At the rev-vdW-DF2 level, an ordered monolayer of the thiol C11H25NS (R-SH → RS* + ½ H2, R = 11-aminoundecyl) on clean Ag(111) single-crystal surface (4.63 molecules per nm², 1 per cell) (remark: not checked against measurements; without the metal adatoms that real thiolates bind) shows a reaction energy per molecule (from the uncoated surface and the gas, negative if favourable) of -1.67 eV and a reaction energy per area (from the uncoated surface and the gas, negative if favourable) of -7.7 eV/nm².

At the optB88-vdW on rev-vdW-DF2 geometries level, an ordered monolayer of the carboxylic acid C7H6O2 (R-COOH → RCOO* + H*, R = phenyl, H* on a surface anion) on bare tetragonal SrTiO3(001), TiO2-ended (2.2 molecules per nm², 2 per cell) (remark: not checked against measurements) shows a reaction energy per molecule (from the uncoated surface and the gas, negative if favourable) of -2.65 eV.